First-principles data

Boltzmann equation in PET-MAD, on a structure that the potential relaxed and DFT didn't gives Al₂Sr₂BaO₆ (space group R32, no. 155) (temperature: 600) a mean relative phonon linewidth at 600 K (BTE, machine-learning potential) of 11.50 %.

Boltzmann equation in PET-OMat, on a structure that the potential relaxed and DFT didn't gives BaUO3 (space group Pnma) (temperature: 600) a mean relative phonon linewidth at 600 K (BTE, machine-learning potential) of 12.20 %.